First-principles data

crystal, space group, system, method, remark, result
gaseous AsH2(OiPr), -, name: isopropoxyarsine, B2GP-PLYP-D3(BJ)//ωB97X-D3(BJ), not checked against measurements; the ion is at best metastable, adiabatic ionisation energy 8.82 eV; electron affinity (adiabatic) -0.35 eV; vertical electron detachment energy of the anion 0.94 eV
gaseous ReS3⁺, -, "singlet, cation of: rhenium trisulfide", r2SCAN-D4//ωB97X-D3(BJ), -, ΔE_elec(triplet − singlet) 0.08 eV
gaseous MoO2Cl2(NMe3)⁺, -, "doublet, in loosely held pieces, cation of: dichlorodioxo(trimethylamine)molybdenum", ωB97X-D3(BJ), -, vibrational zero-point energy 3.543 eV
molybdenum (111) surface with adsorbed AlF, -, supercell area of 1.2 nm², RPBE//rev-vdW-DF2, not checked against measurements, "average chemisorption or physisorption energy per adsorbate at 13.3 per nm², negative if bound -2.42 eV"
the reaction cyclo[CCCH2CH2CCCH2CH2]* → cyclo[CCCH2CH2CCCH2CH]* + H* on Ir(211), -, -, r2SCAN+rVV10//rev-vdW-DF2, the same calculation in rev-vdW-DF2 missed its lab check, activation energy (E_a) relative to the adsorbed reactant state 0.55 eV
bixbyite indium oxide, "Ia3̄, #206", "substitutional Sn impurity at the In site complexed with an In vacancy defect (Sn_In–v_In), charge -1, spin 1/2, on the In site with 6 O at a mean 2.18 Å and the In site with 6 O at a mean 2.19 Å, about C1 symmetry, nucleus: Sn with 6 O at 1.99 to 2.15 Å, part of the defect, 5.36 Å from the atom with the most spin", DD-PBE0 on HSE06 geometries, this charge is never the stable one; the isotropic part lacks core polarization, isotropic component of the tin-119 hyperfine tensor 0.99 MHz; axial hyperfine parameter b(¹¹⁹Sn) in A∥ = a + 2b -0.21 MHz
a-InGaZnO (In:Ga:Zn = 3:1:2), -, "In atom (neighbours O at 2.08, 2.10, 2.13, 2.16, 2.21 and 2.47 Å; nearest metal In at 3.12 Å; 5.01 Å from the defect) at an O vacancy (charge +1; the missing O was bonded to 2 In, 1 Ga and 1 Zn; nearest metals In at 1.7 Å, In at 1.9 Å, Ga at 2.2 Å, Zn at 3.0 Å and Ga at 3.4 Å)", HSE06 on r2SCAN geometries, not checked against measurements; a learned potential made the glass; it may ionize in a larger cell; this method's Ga and In couplings were 30 to 70% too small in two measured radicals; the isotropic part lacks core polarization; this form is never the stable one in HSE06, ¹¹⁵In isotropic hyperfine coupling constant 41.6 MHz; ¹¹⁵In A-tensor principal value (smallest by absolute value) 39.8 MHz; principal hyperfine parameter A_ii of ¹¹⁵In (second largest in magnitude) 40.0 MHz; largest-magnitude principal value of the ¹¹⁵In hyperfine tensor 45.0 MHz
SiCl₃I* ⟶ SiCl₃* + I* at the Si-terminated (011) facet of PtSi (lattice constants b < a < c), -, -, r2SCAN+rVV10//rev-vdW-DF2, not checked against measurements, energy of reaction with all species adsorbed separately -1.87 eV
a-InGaZnO₄ model prepared by cooling at 270 K/ps, -, "Ga atom (bonded to 5 O at 1.85 to 2.12 Å), no defects, quench #8", r²SCAN, such values missed their lab check; a learned potential made the glass, ⁷¹Ga quadrupolar coupling constant C_Q -29.3 MHz; electric field gradient asymmetry parameter 0.80
gaseous NHF2, -, name: difluoroamine, ωB97M-V//ωB97X-D3(BJ), -, F 2p character of the added electron's orbital in the dissociated anion 58 %; N 2p character of the added electron's orbital in the dissociated anion 40 %; spatial extent (rms radius) of the excess-electron orbital in the fragmented anion 1.6 Å
"V_O defect in amorphous In-Ga oxide, In/Ga = 3/1", -, "realization no. 5 of the 180-atom cell, electron chemical potential at the CBM, atomic reference ½O₂", DD-PBE0, a learned potential made the glass; not checked against measurements; corrected for the glass's own relaxation, formation energy at the most stable site in charge state +2 1.55 eV
pair of neutral Ag and Cd atoms in vacuum, -, minimum-energy electronic state among those found, scalar-relativistic r2SCAN, -, highest occupied orbital eigenvalue ε_H at 0.35 Å -4.55 eV; highest occupied orbital eigenvalue ε_H at 0.4 Å -4.11 eV; highest occupied orbital eigenvalue ε_H at 0.45 Å -4.51 eV; highest occupied orbital eigenvalue ε_H at 0.5 Å -5.11 eV; highest occupied orbital eigenvalue ε_H at 0.6 Å -4.27 eV; highest occupied orbital eigenvalue ε_H at 0.7 Å -2.49 eV
the reaction AlH2* → AlH* + H* on Al/Ni-terminated NiAl(110), -, -, r2SCAN+rVV10//rev-vdW-DF2, this method puts whole depositions too far uphill, energy of reaction with all species adsorbed separately -0.15 eV
a Si dangling bond (backed by three O) near the interface of SiO2 on Si(001) (model 3), -, "3.6 Å into the amorphous SiO2 from interface 2, total charge 0, reaction: Si• + HF → Si-F + H", r2SCAN + transition-state theory with a kT/h prefactor, "one path at one site in one model; the released atom ends up bonded, not free; not checked against measurements", "log10(k_forward [s⁻¹]), ZPE included, at 125 °C 2.4; log10(k_forward [s⁻¹]), ZPE included, at 400 °C 6.9"
zinc-blende SiGe, F-43m, "C on Si's site next to a vacancy of Si, an ordered alloy, net spin 1 μB at charge -1 and 0 μB at charge -2", r2SCAN + one-dimensional multiphonon theory with HSE06 coupling, "the spin is unsure; the same atoms are lower as another defect; from an extrapolated curve; such values missed their lab check badly, and real capture can be far faster", "direct multiphonon electron capture cross-section at room temperature, charge state -1 4.2e-17 cm²"
MoNI(a) + H(a) → MoN(a) + HI(a) step on a β-Mo₂N(001) slab with both Mo and N in the terminating layer, -, -, r2SCAN+rVV10//rev-vdW-DF2, this method puts whole depositions too far uphill, energy of reaction with all species adsorbed separately 2.71 eV
"strontium- and titanium-codoped wurtzite AlN, with 12.5% and 12.5% of cation sites occupied, respectively", -, "fully relaxed, single Al₃₆Sr₆Ti₆N₄₈ SQS", HSE, the same calculation in r2SCAN+rVV10 missed its lab check, "ε_∞,⊥ 4.83; ion-clamped dielectric constant parallel to c 5.00"
a-InGaZnO (In:Ga:Zn = 1:1:4), -, "In atom (neighbours O at 2.05, 2.06, 2.19, 2.24 and 2.30 Å; nearest metal Zn at 3.06 Å; 4.37 Å from the defect) at an O vacancy (charge +1; the missing O was bonded to 1 Ga and 2 Zn; nearest metals Ga at 1.8 Å, Zn at 2.0 Å, Zn at 2.3 Å, Zn at 3.1 Å and Zn at 3.1 Å)", LAK on r2SCAN geometries, not checked against measurements; a learned potential made the glass; the isotropic part lacks core polarization; this form is never the stable one in HSE06, ¹¹⁵In isotropic hyperfine coupling constant 44.1 MHz; ¹¹⁵In A-tensor principal value (smallest by absolute value) 41.9 MHz; principal hyperfine parameter A_ii of ¹¹⁵In (second largest in magnitude) 42.1 MHz; largest-magnitude principal value of the ¹¹⁵In hyperfine tensor 48.2 MHz
α-cristobalite SiO2(101) with 4.9 single silanols per nm², -, "reaction O-WF5* + SiH4 → O-WHF4* + SiH3F (ligand swap with a co-reactant; following O-H* + WF6 → O-WF5* + HF; the grafted W is bonded to one O of the surface), 1.63 nm² cell", r2SCAN+rVV10, not checked against measurements, "binding energy before reaction (negative if bound) -0.28 eV; reaction energy after desorption of the gaseous product, relative to the separated reactants 0.46 eV; reaction energy at the most stable site found, from separated reactants to separated products 0.38 eV; reaction energy to the adsorbed product state, referenced to the separated reactants, before desorption 0.18 eV; E_des (product) 0.29 eV"
clean TiN(100) surface, -, "reaction [C6H6N]* + Ru(dmbd)(CO)3 → [C6H6N]Ru(dmbd)(CO)2* + CO (Ru(dmbd)(CO)3 = tricarbonyl(2,3-dimethylbutadiene)ruthenium) at a full inhibitor layer of aniline (bound by aniline → C6H6N* + ½ H2; 4.5 per nm²), 1.78 nm² supercell, gas pressure 10 Pa", transition-state theory on optB88-vdW//r2SCAN+rVV10, "not checked against measurements; from a constrained structure, not a true saddle; its electronic state is in doubt; with estimated vibrations", log10 of the forward rate constant from the adsorbed state (s⁻¹) at 250 °C -35.2
a-InGaZnO (In:Ga:Zn = 2:1:1), -, "O atom (bonded to 2 In and 1 Zn; 3.57 Å from the defect) at interstitial H (charge -1; as H on metal; nearest metals Zn at 1.6 Å, In at 2.1 Å, Ga at 2.7 Å, Zn at 2.8 Å and In at 3.2 Å)", HSE06 on r2SCAN geometries, such values missed their lab check; a learned potential made the glass; usually not the lowest form at this charge, ¹⁷O quadrupolar coupling constant C_Q 2.69 MHz
an O vacancy with added N near the interface of amorphous HfO2 on amorphous In2O3, -, 2.4 Å into the amorphous In2O3 from interface 1, HSE, one site in one model; this method missed its lab check, "one third of the trace of the 14N hyperfine tensor A, atom with the most spin, charge state 0 21.2 MHz"
gaseous Os(OH), -, name: hydroxoosmium, binary-encounter-Bethe (BEB) theory on Hartree-Fock orbitals with an ωB97M-V threshold, not checked against measurements; its ionization threshold is unsure; Hartree-Fock's electronic state may differ from DFT's, total electron ionization (EI) cross-section maximum 7.50 Å²; electron ionization (EI) cross-section peak energy 74 eV
"bare NiSi(010), in the setting Pnma, whose b is the shortest axis", -, "C atom (in CO; bonded to O, and to Ni of the surface) of reacted Mo(CO)6 (split into C5MoO5 (on Ni and Si) and CO (on Ni)), coverage 0.89 per nm²", PBEsol ΔSCF on r2SCAN+rVV10 geometries, "not checked against measurements; the thin slab distorts; the surface is metastable, as it has a lower form; other products may be lower", "chemical shift ΔE_b of the C 1s photoelectron line after adding the work function of the surface without adsorbates, taking C attached to O and Mo in gas-phase Mo hexacarbonyl as zero -2.34 eV"